r²SCAN gives N on C's site next to interstitial F in 4H-SiC (space group P63mc) (4H polytype, charge 0, on the C site with 4 Si at 1.89 Å) (remark: such values missed their lab check; the frozen core may make Si's shifts 10 to 20% too large) an initial-state EB(defective) − EB(pristine) for Si 2p, averaged over 2 atoms 1.6 Å from the defect center of 0.92 eV, an initial-state EB(defective) − EB(pristine) for Si 2p, averaged over 2 atoms 2.6 Å from the defect center of 0.49 eV, a Si 2p EB(defective) − EB(pristine) in the initial-state picture for an atom 2.7 Å from the defect centre of 0.09 eV, a Si 2p EB(defective) − EB(pristine) in the initial-state picture for an atom 2.8 Å from the defect centre of 0.15 eV, an initial-state EB(defective) − EB(pristine) for Si 2p, averaged over 2 atoms 3.6 Å from the defect center of 0.02 eV and an initial-state EB(defective) − EB(pristine) for Si 2p, averaged over 2 atoms 4.1 Å from the defect center of -0.23 eV.
rev-vdW-DF2 predicts that CH3NH adsorbed on Si-terminated TiSi(210) (axes b < c < a) has a net atoms-in-molecules (AIM) charge of the adsorbate of -0.72 e, a change in work function due to adsorption of one adsorbate per 0.97 nm² of -0.60 eV and a highest unscaled harmonic adsorbate frequency ω_max of 3339 cm-1.
transition-state theory on PBEsol with r2SCAN+rVV10's prefactor gives a single Ir adatom on Ir(111) with Ge in a quarter of its top layer (remark: not checked against measurements; the adatom is metastable, as it's lower once it enters or rearranges the surface; the adatom is partly embedded, or the surface buckles under it; the added element's arrangement is assumed) a hopping rate per path in the easiest direction at 25 °C of 12000 s⁻¹, a hopping rate per path in the easiest direction at 100 °C of 610000 s⁻¹, a hopping rate per path in the easiest direction at 250 °C of 5.5e+07 s⁻¹ and a hopping rate per path in the easiest direction at 400 °C of 6.6e+08 s⁻¹.
a collision-limit estimate on r2SCAN-D4//PBE0-D3(BJ) with Lindemann falloff gives the gas-phase reaction cyclo[C(CH3)(SiI3)CHCHCHCH] → MeCp + SiI3 (remark: not checked against measurements) a log10(k_max / s⁻¹) at 300 °C in 100 Pa N2, with k_max an upper bound on the rate constant of 0.2.